Zr3Si (space group P42/n), dilute Sn impurity / DFT-r2SCAN / E_sol(Sn_Si) -1.40 eV / E_sol(Sn_Si) at the solubility limit 0.41 eV / misfit volume of substitutional tin on the silicon sublattice 11.1 Å³ / Sn–vacancy binding energy for Sn on the Si site 0.00 eV
CoNi7Si8 (space group P-1), dilute Sn solute / DFT-r2SCAN / E_sol(Sn_Si) 1.08 eV / E_sol(Sn_Si) at the solubility limit 1.08 eV / misfit volume of substitutional tin on the silicon sublattice 9.2 Å³
MnP-type palladium monosilicide (space group Pnma), dilute Sn impurity / DFT-r2SCAN / E_sol(Sn_Si) 0.52 eV / E_sol(Sn_Si) at the solubility limit 0.52 eV / misfit volume of substitutional tin on the silicon sublattice 8.7 Å³